intermetallic SrMn₂Pt₃ in P6/mmm, #191
functional: r²SCAN
unscreened Drude plasma frequency ħω_p: 3.71 eV
minimum Drude plasma frequency over polarization directions: 3.55 eV
plasmonic quality factor −ε1/ε2 at 633 nm: 0.14
solar-weighted absorptance of an optically thick sample: 41 %
fraction of daylight transmitted by a 10-nm-thick film: 24 %
hyperbolic bandwidth: 0.00 eV

YCrSb3 in Pbcm
functional: r²SCAN
magnitude of the spin contribution to the chromium magnetic moment in the presence of SOC: 3.15 μB

cesium rubidium plutonium chloride CsRb₂PuCl₈ in P2/m, #10
functional: r²SCAN+rVV10 shifted to the HSE06 gap
theoretical onset energy in excess of the band gap Eg: 0.03 eV
direct-transition absorption onset at α = 10 × 10⁴ cm⁻¹: 3.03 eV
589 nm absorption coefficient due to k-conserving transitions: 0.00 per μm
η_max of an ideal 0.5 μm thick solar cell (direct transitions only): 5.1 %

sodium lithium tantalum selenide NaLiTa₂Se₄ in P3̄m1, #164
functional: HSE06
theoretical direct band gap: 1.73 eV
theoretical SOC-corrected band gap: 0.91 eV
theoretical minimum direct band gap with spin-orbit coupling: 1.50 eV